DFT results

compound  space group  system  functional  result
tetragonal LaCo2As2  I4/mmm  -  DFT-r2SCAN  average on-site harmonic force constant for lanthanum 98 N/m; average on-site harmonic force constant for cobalt 134 N/m; average on-site harmonic force constant for arsenic 163 N/m
tetragonal Ba2Ca2Bi2Se  I4/mmm  p-type transport  HSE06 + SOC  S at carrier concentration 1e+18 cm⁻³ and T = 900 K 96 μV/K; S at carrier concentration 1e+19 cm⁻³ and T = 900 K 310 μV/K; S at carrier concentration 1e+20 cm⁻³ and T = 900 K 173 μV/K; S at carrier concentration 1e+21 cm⁻³ and T = 900 K 44 μV/K